DFT results

crystal, space group, functional, result
Zr2Ti2N3, R-3m, r2SCAN, mass per unit volume 6.17 g/cc; formation energy ΔE_cp relative to the most competing phases 63 meV/atom; atomisation energy per atom 6.71 eV per atom; N(E_F) 0.40 per eV per atom
Lu2Zr3S9, R-3m, r2SCAN+rVV10, mass per unit volume 4.62 g/cc; formation energy ΔE_cp relative to the most competing phases 31 meV/atom; atomisation energy per atom 5.85 eV per atom